ordered Mg₀.₁₂₅Zn₀.₈₇₅Se in F-43m, #216, Cr in an interstitial position (Crᵢ), atomically ordered alloy / HSE06 / d_min(Cr–Se), q = +2: 2.67 Å / d_min(Cr–Se), q = +1: 2.56 Å
orthorhombic Sb2Se3 in Pnma, interstitial Cr / DD-RSH-CAM (remark: this charge state isn't settled) / d_min(Cr–Se), q = +3: 2.52 Å / d_min(Cr–Se), q = +2: 2.52 Å / d_min(Cr–Se), q = 0: 2.50 Å / d_min(Cr–Se), q = -2: 2.54 Å / d_min(Cr–Se), q = -4: 2.49 Å